rock-salt cadmium oxide, (001)-oriented surface, 7.1 Å thin film by SevenNet-0 (machine-learned potential) => specific surface energy 0.53 J m⁻² [measured: CdO (Fm-3m): mean surface energy 0.5 J/m² (rough surface enthalpy from heat of dissolution of powder, heat of solution calorimetry)]
rock-salt zirconium nitride (Fm-3m), (001)-oriented surface, 9.2 Å thin film by PBE => specific surface energy 1.43 J m⁻²
AlAs (aluminum arsenide), (110)-oriented surface, 10.1 Å thin film by r2SCAN (remark: doubtful: it includes the strain energy of another functional's geometry) => specific surface energy 0.87 J m⁻²
rutile iridium oxide, (100)-oriented surface, 11.4 Å thin film by PBE => specific surface energy 1.90 J m⁻²
anatase hafnia, (001)-oriented surface, 13.1 Å thin film by MACE-MPA-0 (machine-learned potential) => specific surface energy 1.23 J m⁻²
PtNi (P-6m2), (11-20)-oriented surface, 6.7 Å thin film by PBEsol => specific surface energy 2.25 J m⁻²
In5P3Sb2 (R3m), (11-20)-oriented surface, 4.3 Å thin film by PBE+D3(BJ) (remark: doubtful: it includes the strain energy of another functional's geometry) => specific surface energy 0.51 J m⁻²
6H-ZnS (P63mc), (10-10) surface, 4.3 Å film by PBEsol (remark: doubtful: it includes the strain energy of another functional's geometry) => specific surface energy 0.89 J m⁻²
PdSeS (P2_12_12_1), (010)-oriented surface, 8.7 Å thin film by PBEsol => specific surface energy 0.62 J m⁻²
ZnCd4S3Se2 (Imm2), (100)-oriented surface, 4.1 Å thin film by PET-OMAD-S (machine-learned potential) => specific surface energy 0.32 J m⁻²
L12 LaSn3 (Pm-3m), (111) surface, 8.3 Å film by SevenNet-l3i5 (machine-learned potential) => specific surface energy 0.35 J m⁻²
GaIn2NAs2 (Imm2), (100)-oriented surface, 5.9 Å thin film by PBE => specific surface energy 0.41 J m⁻²
SnGeO4 (P-42_1m), (001)-oriented surface, 6.1 Å thin film by PBE (remark: doubtful: it includes the strain energy of another functional's geometry) => specific surface energy 1.00 J m⁻²
Bi2GaIn (P3m1), (11-20)-oriented surface, 4.6 Å thin film by MACE-MPA-0 (machine-learned potential) => specific surface energy 0.23 J m⁻²
B20 cobalt monosilicide, (001)-oriented surface, 4.4 Å thin film by PBE (remark: doubtful: it includes the strain energy of another functional's geometry) => specific surface energy 1.86 J m⁻²
Ga4AlSb5 (Imm2), (100) surface, 6.5 Å film by PBEsol => specific surface energy 0.61 J m⁻²